Computed values

Formula	Symmetry	Functional	Remark	Result	expt.
KGaO2	P63/mmc	DFT (PBEsol)	without LO-TO splitting	highest optical phonon frequency at Γ 580 1/cm	-
monoclinic Pb4SnTe5	C2/m	vdW-DF3-opt2	-	calculated electronic band gap 0.6 eV	Pb0.8Sn0.2Te (alloy, Fm-3m): band gap 0.21 eV (300 K, p-type, electrolyte contact, near-surface region, capacitance-voltage extrapolation)
trigonal GaAl3As4	P3m1	DFT (PBEsol)	doubtful	ε∞ (isotropic average) 10.36; direction-averaged n(0) 3.218	Al0.75Ga0.25As (alloy, F-43m): refractive index 3.027 (film, at 1550 nm, m-line grating coupling)
Ti2Ta2N3	I4/mmm	HSE06 hybrid DFT	-	density of states within about 0.2 eV of the Fermi energy 0.384 states/eV per atom; Hill shear modulus 166.1 GPa; VRH Young's modulus 421.1 GPa; second-order elastic constant C11 569.8 GPa; second-order elastic constant C12 143.3 GPa; second-order elastic constant C13 163.1 GPa	-